* solid Hf(C8H14NO2)2(OiPr)2 (C8H14NO2 has SMILES CCN(CC)C(=O)C=C(C)[O-]), molecular solid in P21/c, primitive cell of 4 formula units, assumed to pack like the corresponding zirconium compound: rev-vdW-DF2 mean Hf-O bond length 2.076 angstrom, shortest intermolecular C···H distance 2.79 angstrom, shortest intermolecular H···H distance 2.24 angstrom, shortest intermolecular O···H distance 2.56 angstrom, shortest intermolecular Hf···C distance 4.14 angstrom
* crystalline Hf(NO3)4, molecular solid in P21/c, primitive cell of 4 formula units, assumed to pack like the corresponding titanium compound: rev-vdW-DF2 mean Hf-O bond length 2.192 angstrom, shortest intermolecular O···N distance 2.86 angstrom, shortest intermolecular O···O distance 2.92 angstrom, shortest intermolecular N···N distance 3.71 angstrom, shortest intermolecular Hf···O distance 4.04 angstrom